crystal & system & functional & remark & result \\
\hline
MoCp adsorbed on Si-terminated tetragonal MoSi2(112) & - & rev-vdW-DF2 & this method missed its lab check & formation energy (against Mo(s), CH4(g) and H2(g)) 3.36 eV \\
rutile-based superlattice of TiO$_{2}$ and SiO$_{2}$ layered parallel to the (001) plane & period: 5 + 1 cation planes, stress: 0, space group: C2/m, axes: ideal rutile, a ≤ b & LDA & not checked against measurements & lattice constant a 4.487 Å; lattice constant b 4.487 Å; lattice constant c 2.887 Å; volume per formula unit 29.07 Å³; largest deviation of a cell angle from 90° 0.1 degrees \\